First-principles data

1. a free-standing (001) film of 6 cation layers cut from polar orthorhombic (Pca21) Hf0.5Zr0.5O2, polar axis c, Hf and Zr in alternate planes, 1×2 cell, with 2 × (OH⁻ added on the positive face and H⁺ added on the negative face) per 53 Å² cell: LDA on r2SCAN+rVV10 geometries (remark: not checked against measurements) γ_surf (mean of both faces, relative to the crystal and free H2O at 0 K) 1.2 J/m2, energy with respect to the bulk monoclinic (P21/c) phase and isolated H2O at 0 K 387.6 meV per cation, relative energy of the parent bulk polymorph, referenced to bulk monoclinic P21/c 43.9 meV per cation
2. a free-standing (001) film of 12 cation layers cut from polar orthorhombic (Pca21) ZrO2, polar axis c, with 1 × (OH⁻ added on the positive face and H⁺ added on the negative face) per 27 Å² cell: PBEsol on r2SCAN+rVV10 geometries (remark: not checked against measurements) γ_surf (mean of both faces, relative to the crystal and free H2O at 0 K) 1.2 J/m2, energy with respect to the bulk monoclinic (P21/c) phase and isolated H2O at 0 K 212.8 meV per cation, relative energy of the parent bulk polymorph, referenced to bulk monoclinic P21/c 52.3 meV per cation
3. a free-standing (100) film of 6 cation layers cut from monoclinic (P21/c) HfO2, with 2 × (O replaced by 2 F) on each face per 27 Å² cell: LDA on r2SCAN+rVV10 geometries (remark: not checked against measurements) γ_surf (mean of both faces, relative to the crystal and free HF and H2O at 0 K) -0.8 J/m2, E_rel w.r.t. bulk monoclinic P21/c, HF(g) and H2O(g) at 0 K -235.7 meV per cation, reaction energy relative to the bare film per O replaced by 2 F, consuming HF and releasing H2O (negative if favorable) -2.435 eV, magnitude of the vacuum potential step across the slab 0.00 eV
4. (1 0 0) RuAl surface (Pm-3m, #221), outer planes as cut: Ru/Al/Ru/Al at depths of 0.0/1.5/3.0/4.5 Å: RPBE//rev-vdW-DF2 (remark: not checked against measurements) γ_surf (at mid-range chemical potentials) 3.4 J/m2
5. unsupported 6-cation-layer slab model of the rutile (P42/mnm) TiO2 (101) surface, in-plane lattice relaxed, with areas as cut, bare: r2SCAN on r2SCAN+rVV10 geometries (remark: not checked against measurements) γ_surf (mean of both faces) 1.2 J/m2, magnitude of the vacuum potential step across the slab 0.00 eV